{"compound": "B₂Co₃Zn₂", "space_group": "Cmmm", "system": "ferromagnetic order", "method": "PBEsol", "unit-cell parameter a [Å]": 2.952, "unit-cell parameter b [Å]": 16.75, "unit cell dimension c [Å]": 2.708, "ρ [g/cm3]": 8.165, "mean nearest-neighbor separation [Å]": 2.097}
{"compound": "Ti4SnSe10", "space_group": "P-3m1", "method": "r2SCAN+D3(BJ)", "unit-cell parameter a [Å]": 3.608, "unit cell dimension c [Å]": 30.37, "ρ [g/cm3]": 5.336, "mean nearest-neighbor separation [Å]": 2.581}